Calculated properties

compound & space group & system & functional & remark & result \\
\hline
Hf4CN3 & P-3m1, No. 164 & - & vdW-DF2 & - & density of states within about 0.2 eV of the Fermi level 0.248 states/eV per atom \\
BaSrAgSb & F-43m, No. 216 & neutral missing barium atom (v_{Ba}), 32-atom host supercell, chemical potentials taken from the elemental phases & r2SCAN+D3(BJ)-ATM & doubtful & formation energy 2.91 eV \\
(11-20) Hf2VCN2 surface & P3m1, No. 156 & 7.9 Å thick & DFT-r2SCAN & - & mean distance to the nearest neighbour 2.044 Å; distance between the film's outermost nuclei 6.303 Å; shortest distance between two atoms 1.854 Å \\
Co2AgCu & I4/mmm & (100) surface, 8.9 Å film & HISS & doubtful: it includes the strain energy of another functional's geometry & surface energy 0.83 J/m2 \\
TiNi2Si2 & I4/mmm & - & TPSS & - & formation energy -0.66 eV/atom \\
Ga3AlP2Sb2 & P3m1, No. 156 & neutral missing antimony atom (v_{Sb}) (next to 3 Al and 1 Ga), 32-atom host supercell, chemical potentials taken from the elemental phases & DFT-HSE06 & doubtful: it includes the strain energy of another functional's geometry & formation energy 2.98 eV \\
cubic MgZrF6 & - & vanadium at the zirconium position, 1 in every 4 substituted & M05-2X & - & net spin moment of the cell 1 μB; largest spin moment on one atom 1.031 μB \\
Co2CuAgAl4 & C222, No. 21 & - & r2SCAN+rVV10 & - & volume 12.8 Å³/atom \\
Sc4GaC2Sb & P-6m2, No. 187 & - & MACE-MPA-0 (machine-learned potential) & - & volume 17.7 Å³/atom \\
(11-20) Ba2NiZn surface & R3m, No. 160 & 8.7 Å thick & r2SCAN-L & doubtful: it includes the strain energy of another functional's geometry & surface energy 0.47 J/m2 \\
Cd5HgO6 & C2/m, No. 12 & zinc at the cadmium position (Zn_{Cd}) (site 2 of 3), 1 in every 15 substituted & PET-MAD-S 1.6 (machine-learned potential) & - & substitution energy -0.11 eV \\
(10-10) Ca2Au6Sb surface & P-3m1, No. 164 & 16.5 Å thick & DFT-r2SCAN & - & surface energy 0.86 J/m2 \\
Rb2WClI5 & I4mm, No. 107 & - & PET-MAD-S 1.6 (machine-learned potential) & - & highest zone-centre vibration of the computed cell 299.1 cm⁻¹ \\
AgCu2Al4 & I4mm, No. 107 & zinc at the copper position (Zn_{Cu}) (next to 8 Al and 4 Cu), 1 in every 10 substituted & PET-OMat-S (machine-learned potential) & - & substitution energy 0.43 eV \\
Sc3Ir2Cu & Cmmm, No. 65 & neutral missing iridium atom (v_{Ir}), 24-atom host supercell, chemical potentials taken from the elemental phases & DFT-HSE06 & doubtful: it includes the strain energy of another functional's geometry & formation energy 2.54 eV \\
Y6In2O & Fm-3m, No. 225 & neutral missing indium atom (v_{In}), 36-atom supercell & DFT-HSE06 & - & density of states within about 0.4 eV of the Fermi level 0.783 states/eV per atom \\
NaAlP2Se6 & - & arsenic at the phosphorus position (As_{P}) in a sheet, 7.14% As doping & MS0 & - & electron affinity 3.86 eV \\
Ti4RuNi3 & P4/mmm & Mo substituting for Ru, 1 in 4 & SOGGA & doubtful: it includes the strain energy of another functional's geometry & substitution energy 0.82 eV \\
MnGa2SbO8 & Cmmm, No. 65 & neutral missing gallium atom (v_{Ga}), 24-atom supercell & PBEsol+DMFT & - & largest lasting moment of a d shell in the paramagnet 1.157 μB; largest instantaneous moment of a d shell 2.136 μB \\
UCo & I213 & (110) surface, 13.2 Å film & HISS & - & calculated band gap 0.00 eV \\
(110) LiCu2Si surface & Fm-3m, No. 225 & 8.0 Å thick & HSE12s & - & density of states within about 0.2 eV of the Fermi level 0.261 states/eV per atom \\
SnSi5C6 & Pmm2 & neutral Sn vacancy, 48-atom cell, from the pure elements & DFT-HSE06 & - & formation energy 4.77 eV \\
PdSnSe3 & - & bismuth at the selenium position (Bi_{Se}) (next to 3 Pd) in a sheet, 1 in every 12 substituted & DFT-r2SCAN & - & lattice constant a 3.857 Å; lattice constant b 6.676 Å; height between the outermost atoms 6.623 Å; mean distance from the doped site to its 3 nearest neighbours 2.737 Å; change in area per atom 1.788 % \\
CsNbCl6 & R-3m, No. 166 & titanium at the niobium position (Ti_{Nb}), 1 in every 4 substituted & DFT-HSE06 & - & calculated widest gap near the Fermi level 2.696 eV; calculated gap between filled and empty levels 0.302 eV; net spin moment of the cell 1 μB; largest spin moment on one atom 0.132 μB \\
Rh2AgSe4 & I41/amd, No. 141 & iodine at the selenium position (I_{Se}), 1 in every 16 substituted & DFT-r2SCAN & - & substitution energy 0.19 eV \\
Na2TcI6 & R-3 & - & r2SCAN+rVV10 & - & density of states within about 0.4 eV of the Fermi level 0.833 states/eV per atom \\
(110) MgSc2Fe surface & P4/mmm, No. 123 & 4.4 Å thick & DFT (LDA) & - & work function 3.33 eV \\
(11-20) SnGe3 surface & R-3, No. 148 & 5.2 Å thick & DFT (LDA) & - & work function 4.56 eV \\
La4B2O5 & C2/m, No. 12 & - & DFT-PBEsol & - & density 7.037 g/cm³; mean distance to the nearest neighbour 1.934 Å; lattice constant a 12.12 Å; lattice constant b 3.731 Å; lattice constant c 8.963 Å; β of the conventional cell 130.1 ° \\
(100) Mn2CoNi surface & I-4m2, No. 119 & 3.5 Å thick & PBEsol+DMFT & - & largest lasting moment of a d shell in the paramagnet 3.913 μB; largest instantaneous moment of a d shell 3.995 μB \\
Nb14WRh & Cmmm & - & DFT (LDA) & - & density of states within about 0.4 eV of the Fermi level 1.074 states/eV per atom \\
Hf2NbC3 & P-3m1 & Ti substituting for Nb, 1 in 4 & DFT-HSE06 & - & substitution energy -0.50 eV \\